DFT results

## C10H8Br2Fe (No. 4)
r²SCAN+rVV10 results
per-atom electron population of the occupied Fe(3d) states: 6.7
barycentre of the filled part of the Fe 3d band referenced to the valence band edge Ev: -0.64 eV
per-atom electron population of the occupied C(2p) states: 3.1
per-atom electron population of the occupied H(1s) states: 0.7
barycentre of the filled part of the H 1s band referenced to the valence band edge Ev: -7.02 eV
per-atom electron population of the occupied Br(4p) states: 5.1